{"compound": "Sc4Pt7Si2", "space_group": "Pbam", "method": "r2SCAN meta-GGA", "elastic constant (C44) [GPa]": 99.4, "elastic constant (C55) [GPa]": 94.6, "elastic constant (C66) [GPa]": 87.6}
{"compound": "VMn5Ga2", "space_group": "I4/mmm", "method": "r2SCAN meta-GGA", "plasma frequency [eV]": 3.44, "rms Fermi velocity [×10⁵ m/s]": 3.64, "resistivity times mean free path [×10⁻¹⁶ Ω m²]": 18.2, "lowest plasma frequency [eV]": 2.91, "highest plasma frequency [eV]": 3.67, "resistivity times mean free path along best axis [×10⁻¹⁶ Ω m²]": 17.4}
{"compound": "SrMgRu2O8", "space_group": "P-3m1", "method": "HSE06 hybrid DFT", "computed band gap [eV]": 2.42}
{"compound": "Mn2WAl", "space_group": "Fm-3m", "method": "r2SCAN meta-GGA", "elastic constant (C11) [GPa]": 199, "elastic constant (C12) [GPa]": 125, "elastic constant (C44) [GPa]": 133}